{"compound": "Be12Ti intermetallic", "space_group": "No. 139", "system": "neutral beryllium-site vacancy (14-fold site), 52-site supercell", "method": "r2SCAN", "density of states within about 0.4 eV of the Fermi level [states/eV per atom]": 0.212}
{"compound": "In4TeSeS2", "space_group": "No. 156", "system": "neutral tellurium-site vacancy, 32-site supercell", "method": "PBE0@PBE", "calculated widest gap near the Fermi level [eV]": 1.523, "calculated gap between filled and empty levels [eV]": 1.523}
{"compound": "TiSnO4", "space_group": "Cmmm", "system": "(010) surface, 10.1 Å film", "method": "rigid-ion Morse (force field)", "surface energy [J/m²]": 1.85}
{"compound": "scandium lead tantalum oxide (ScPb2TaO6)", "space_group": "No. 38", "system": "indium dopant on a lead site, site fraction 1/6", "method": "LDA", "remark": "doubtful: it includes the strain energy of another functional's geometry", "substitution energy [eV]": 1.25}
{"compound": "HfGe2Si3N8", "space_group": "No. 5", "system": "neutral germanium-site vacancy, 28-site supercell", "method": "r2SCAN", "mean outward shift of the defect site's first shell of neighbours [Å]": -0.289, "largest shift of a host atom [Å]": 1.188}
{"compound": "Ge2BiSbTe5", "space_group": "No. 8", "method": "PBE", "remark": "without LO-TO splitting", "top optical phonon [cm⁻¹]": 161}
{"compound": "potassium platinum silicide (K2PtSi2)", "space_group": "No. 164", "system": "(11-20)-oriented surface, 5.7 Å thin film", "method": "PBEsol", "electron affinity [eV]": 2.57}
{"compound": "MnP-type PdSi (010) surface", "system": "6.9 Å thin film", "method": "PBE", "work function [eV]": 4.52}